Simulation summary

* solid Os(tfac)2(CO)2, molecular crystal, space group P-1, 2 formula units per primitive cell, hypothetical packing copied from the Ru analogue, an ordered model of a disordered crystal: rev-vdW-DF2 (remark: this method missed its lab check on differences between like compounds; this functional's sublimation energies depend on the pseudopotentials) ΔE<sub>sub</sub> (static, no vibrations) 106.2 kJ/mol, ΔH<sub>sub</sub>(298 K) estimated as ΔE<sub>static</sub> − 2RT 101.3 kJ/mol, cohesive energy of the crystal relative to unrelaxed molecules 110.5 kJ/mol, energy change on relaxing an isolated molecule from its crystal geometry -4.3 kJ/mol
* solid W(C9H12)(CO)3 (C9H12 has SMILES [CH2-]CCC[c-]1cccc1), molecular crystal, space group P21/c, 4 formula units per primitive cell: rev-vdW-DF2 (remark: this method missed its lab check on differences between like compounds; this functional's sublimation energies depend on the pseudopotentials) ΔE<sub>sub</sub> (static, no vibrations) 108.5 kJ/mol, ΔH<sub>sub</sub>(298 K) estimated as ΔE<sub>static</sub> − 2RT 103.5 kJ/mol, cohesive energy of the crystal relative to unrelaxed molecules 110.9 kJ/mol, energy change on relaxing an isolated molecule from its crystal geometry -2.5 kJ/mol
* solid C9H27B3N6 (SMILES CN(C)B1N(C)B(N(C)C)N(C)B(N(C)C)N1C), molecular crystal, space group P-1, 2 formula units per primitive cell: r2SCAN-D4//rev-vdW-DF2 (remark: the same calculation in rev-vdW-DF2 missed its lab check on differences between like compounds) ΔE<sub>sub</sub> (static, no vibrations) 108.1 kJ/mol, ΔH<sub>sub</sub>(298 K) estimated as ΔE<sub>static</sub> − 2RT 103.2 kJ/mol, static sublimation energy (D4 dispersion term only) 70.5 kJ/mol
* sublimation 1/2 Ga2(C2H7N2)2H4(s) → GaC2H9N2(g) (C2H7N2 has SMILES CN(C)[NH-]), molecular crystal, space group Cc, 2 formula units per primitive cell: r2SCAN+rVV10//rev-vdW-DF2 (remark: the same calculation in rev-vdW-DF2 missed its lab check on differences between like compounds) ΔE<sub>sub</sub> (static, no vibrations) 153.8 kJ/mol, molar enthalpy of sublimation at T = 298 K 146.4 kJ/mol
* solid Cu(C8H5F3NO)2 (C8H5F3NO has SMILES [O-]C(=Cc1ccccn1)C(F)(F)F), molecular crystal, space group P-1, Z = 2 in the primitive cell: r2SCAN+rVV10//rev-vdW-DF2 (remark: the same calculation in rev-vdW-DF2 missed its lab check on differences between like compounds) ΔE<sub>sub</sub> (static, no vibrations) 164.9 kJ/mol, molar enthalpy of sublimation at T = 298 K 160.8 kJ/mol
* solid Ru(C10H14)(acac)2 (C10H14 has SMILES CC1=CCC2C=CCC1C2), molecular crystal, space group P21/c, 4 formula units per primitive cell: PBE0-D4//rev-vdW-DF2 (remark: the same calculation in rev-vdW-DF2 missed its lab check on differences between like compounds) ΔE<sub>sub</sub> (static, no vibrations) 113.3 kJ/mol, ΔH<sub>sub</sub>(298 K) estimated as ΔE<sub>static</sub> − 2RT 108.3 kJ/mol, static sublimation energy (D4 dispersion term only) 132.6 kJ/mol
* sublimation Ti2(OiPr)6Cl2(s) → Ti2(OiPr)6Cl2(g), crystal of discrete molecules, P43212, 4 f.u. per primitive cell: r2SCAN+rVV10//rev-vdW-DF2 (remark: the same calculation in rev-vdW-DF2 missed its lab check on differences between like compounds) ΔE<sub>sub</sub> (static, no vibrations) 139.2 kJ/mol, molar enthalpy of sublimation at T = 298 K 136.1 kJ/mol
* solid C11H23ClGeN2 (SMILES CC(C)[N]1C(C(C)(C)C)=[N+](C(C)C)[Ge-]1[Cl]), ordered model of a disordered molecular solid, C2/c symmetry, primitive-cell Z = 4: rev-vdW-DF2 (remark: this method missed its lab check on differences between like compounds; this functional's sublimation energies depend on the pseudopotentials) ΔE<sub>sub</sub> (static, no vibrations) 108.6 kJ/mol, ΔH<sub>sub</sub>(298 K) estimated as ΔE<sub>static</sub> − 2RT 103.7 kJ/mol, cohesive energy of the crystal relative to unrelaxed molecules 113.4 kJ/mol, energy change on relaxing an isolated molecule from its crystal geometry -4.8 kJ/mol